Calculations on Cs2SnI2Cl2 (space group Fmm2) with HSEsol yield a V/N of 42 Å^3/atom.